First-principles data

r2SCAN+rVV10 run on a free-standing (011) film of 8 cation layers cut from polar orthorhombic (Pca21) Hf0.5Zr0.5O2, polar axis c, Hf and Zr in alternate planes, with 3 × (O replaced by 2 F) on each face per 37 Å² cell (remark: not checked against measurements) finished: polar displacement in the film's middle as a share of the bulk's (along the bulk's direction) = 61 %, polar displacement of the cations relative to the anions in the film's middle (in-plane magnitude) = 0.159 Å, polar displacement of the cations relative to the anions in the film's middle (toward the positive face) = 0.089 Å